A 2D sheet of rhombohedral MoSSe [R3m] (2 layers) was studied in LDA, where its hole effective mass (harmonic mean over directions) equals 1.169 m_0.

rhombohedral Li$_4$CaSb$_2$ [R-3m] was studied in PBEsol, where its hole effective mass (harmonic mean over directions) equals 0.266 m_0, its modulus of rigidity (Hill average) equals 28.04 GPa, its E$_{VRH}$ equals 65.78 GPa, its elastic modulus C$_{11}$ equals 83.46 GPa and its elastic modulus C$_{12}$ equals 13.72 GPa.

monoclinic MgCdS$_2$ [Cm] was studied in HSE06, where its hole effective mass (harmonic mean over directions) equals 0.592 m_0.

monoclinic AgBS$_2$ [C2/c] was studied in BEEF-vdW, where its hole effective mass (harmonic mean over directions) equals 0.802 m_0.

Within r2SCAN+D3(BJ), monoclinic InAlTeS$_2$ [Cm] is found to have a hole effective mass (harmonic mean over directions) of 0.521 m_0, a modulus of rigidity (Hill average) of 17.47 GPa, an E$_{VRH}$ of 44.67 GPa, a ΔE$_{mix}$ vs. Cmc21 InAlS$_3$ and Cmc21 InAlTe$_3$ of 56.19 meV atom⁻¹ and a VRH Poisson's ratio of 0.278.

Cs2PbSn2Te4 [C2/m] was studied in PBEsol+D3, where its hole effective mass (harmonic mean over directions) equals 0.436 m_0.

Within PBEsol+D3(BJ), tetragonal K$_2$InGaTe$_4$ [I-4] (remark: doubtful: it relaxed to a cell whose proportions differ from the given one's by over 8%) is found to have a hole effective mass (harmonic mean over directions) of 0.331 m_0.

LaHCl2 [Cmcm] was studied in PBEsol+D3(BJ), where its hole effective mass (harmonic mean over directions) equals 3.759 m_0.